First-principles data

HSE06-D3(BJ)//r2SCAN+rVV10 gives a neutral S atom on As's site in clean GaAs(111)A-2×2 (1.66 nm² cell) (remark: r2SCAN+rVV10 missed its lab check; its electronic state is in doubt; may include the trapping of the dopant's carrier) a segregation energy from the sixth to the fourth atomic layer, negative if favourable of -0.14 eV.